Simulation summary

DFT-r2SCAN predicts that Al on Ga's site next to interstitial N in wurtzite GaN in P63mc (charge +1, Cs symmetry, local vibrational mode: the highest of 6, mainly a stretch of N-N) has an isotope shift of the harmonic wavenumber (¹⁵N in place of ¹⁴N at the defect's N) of -25.7 cm-1 and an isotope shift of the harmonic wavenumber (¹⁵N in place of ¹⁴N at an N 1.27 Å from the defect's N) of -24.5 cm-1.

r2SCAN with HSE06 band edges gives a Sb atom occupying a Ga lattice site in ordered Ga₀.₇₅Al₀.₂₅P in P4̄3m (chemically ordered alloy) (remark: a further charge may be stable) a highest stable charge of 2 e and a lowest stable charge of 0.00 e.

DFT-HSE06 predicts that a Sc atom occupying a Sn lattice site in tetragonal rutile SnO₂ (charge +1, spin 1, about C2v symmetry, nucleus: Sn with 6 O at 2.01 to 2.18 Å, 2.18 Å from the atom with the most spin, mean of 2 alike) (remark: the isotropic part lacks core polarization) has an isotropic ¹¹⁹Sn hyperfine coupling a of 54.4 MHz and an axial ¹¹⁹Sn hyperfine coupling b (A∥ = a + 2b) of 2.81 MHz.

DFT-HSE06 predicts that a Si dangling bond (backed by three C) with As in place of the Si near the interface of nitrided SiO2 on the polar faces of 4H-SiC (nitrided SiO₂/4H-SiC interface 1 (Si face, (0001)), 0.7 Å into the 4H-SiC) (remark: one site in one model) has a net spin moment (charge state +1) of 1 μB, a length of the As atom's shortest bond, to C (charge state +1) of 1.931 Å, an intrinsic atomic orbital (IAO) charge of the As atom (charge state +1) of 0.91 e and a largest Hirshfeld spin of one atom, on As (charge state +1) of 0.48 μB.

DFT-r2SCAN gives a Ga atom (bonded to 6 O; to 5 O without the defect; 3.95 Å from the defect) at interstitial H (charge -1; as H on metal; nearest metals In at 1.8 Å, In at 2.2 Å, In at 2.5 Å, Ga at 3.0 Å and Ga at 3.2 Å) in amorphous In-Ga-O with In:Ga = 1:1 (remark: such values missed their lab check; a learned potential made the glass; usually not the lowest form at this charge) a quadrupole coupling C_Q of ⁷¹Ga of -23.7 MHz and a field-gradient asymmetry η of 0.38.

PBEsol on HSE06 geometries predicts that a Ge atom occupying an Al lattice site adjacent to a C atom occupying an O lattice site in alpha-Al₂O₃ in R3̄c (charge 0, spin 1/2, about C1 symmetry, nucleus: C with 1 Ge at 1.83 Å and 3 Al at 1.91 to 2.03 Å, part of the defect and with the most spin) has an isotropic ¹³C hyperfine coupling a of 42.6 MHz, an axial ¹³C hyperfine coupling b (A∥ = a + 2b) of 63.1 MHz and a net spin on the atom (in its Voronoi cell) of 0.703 electrons.

ωB97M-V/SMD//B3LYP-D4 with no outer waters gives the reaction [Ni(C₅H₇O₂)(H₂O)₄]⁺ + C₅H₇O₂⁻ ⇌ [Ni(C₅H₇O₂)₂(H₂O)₂] + 2 H₂O in aqueous solution (ligand, in any protonation state: acetylacetonate) (remark: this method missed its lab check; the method's mean absolute error on like measurements is 9.3 log units) a log10 of the binding constant at 25 °C of 12.0 and a standard Gibbs energy of reaction at 25 °C of -68.4 kJ/mol.

r2SCAN+rVV10 gives the reaction Ag* + Cl* + TMEDA(g) → Ag vacancy + AgCl(TMEDA)(g) (TMEDA = tetramethylethylenediamine) at a top Ag atom (originally bonded to 4 Cl) on AgCl surface with (100) orientation (A = 1.81 nm² per surface cell) (remark: not checked against measurements; the whole slab distorted, so it may not be the real surface) an overall reaction energy per atom removed of 1.30 eV.

DFT-r2SCAN predicts that a Zn atom (bonded to 3 O; to 4 O without the defect; 2.74 Å from the defect) at an O vacancy (charge +2; the missing O was bonded to 1 Ga and 3 Zn; nearest metals Zn at 2.5 Å, Zn at 2.7 Å, Zn at 2.8 Å, Zn at 2.9 Å and Ga at 3.0 Å) in amorphous Ga-Zn oxide (Ga:Zn = 1:2) (remark: such values missed their lab check; a learned potential made the glass; includes a lasting rearrangement of the glass; the sign means little, as η is near 1) has a quadrupole coupling C_Q of ⁶⁷Zn of 50.0 MHz and a field-gradient asymmetry η of 0.93.

HSE06 ΔSCF on r2SCAN+rVV10 geometries predicts that an In atom (bonded to 3 C, and to N of the surface) of intact adsorbed InMe3 on NH₂- and NH-covered beta-phase Si₃N₄(101̄0) (4.5 and 4.5 per nm², respectively) (surface concentration Γ = 0.76 nm⁻²) (remark: its lab check passed, but had no case like this; its calibration, in a metal, may not carry over) has a core-level In 3d5/2 binding energy (from the vacuum level of the adsorbate-free surface, calibrated to one measured line) of 448.00 eV.

PBEsol on r2SCAN geometries gives La on Hf's site (2.7 Å into the amorphous HfO2 from the electrode's outer plane; nearest its centre are La at 0.0 Å, O at 2.3 Å and O at 2.3 Å) in a stack of HfO₂ (amorphous) contacted on both sides by Ti₃AlC(001) (remark: atoms' shifts narrowly missed their lab check; one small model of the interface; the stack's own moments are left out) an initial-state Hf 4f binding-energy shift caused by the defect (one atom 3.6 Å from the defect's centre, the highest in value of 3 sorts there) of 0.00 eV, an initial-state O 1s binding-energy shift caused by the defect (one atom 3.6 Å from the defect's centre) of -0.03 eV and an initial-state Ti 2p binding-energy shift caused by the defect (one atom 3.6 Å from the defect's centre) of 0.07 eV.

RPBE gives Ti substituting for Al at the coincidence interface of RhAl(110) with O-terminated α-quartz SiO2(0001) (one solute atom per 1.25 nm², matched at 10:6 surface cells, rotated by 0°, SiO2 strained by 0.9% and -1.1%) (remark: not checked against measurements; an idealized interface, with no sites tried inside the SiO2; the partner has distorted) a segregation energy from a substitutional site in bulk RhAl (negative if bound) (most stable site) of -0.78 eV.